Simulation summary

With a dielectric-dependent hybrid+SOC, we obtain for K0.5Ag0.5TaO3/SrZrO3 on PrScO3(001) (remark: this method failed a lab check: barrier for electrons) a conduction band discontinuity ΔE<sub>c</sub> (positive if higher in SrZrO<sub>3</sub>) of 1.648 eV.